Simulation summary

We ran rVV10 on trigonal ordered Ge0.5Si0.5P (P3m1, no. 156) (at 2 GPa) and found that its (V − V_0)/V_0 is -5.433 %.

We ran GGA-PBEsol on orthorhombic WTi3Si4 (Pmm2, no. 25) and found that its atomic volume is 14.5 Å^3/atom.